Q: What does r2SCAN meta-GGA give for Hf2TaNbC4 in #12?
A: The distance from tantalum to the closest atom in its first coordination shell is 2.243 Å and the first-shell Ta bond distance (max.) is 2.245 Å.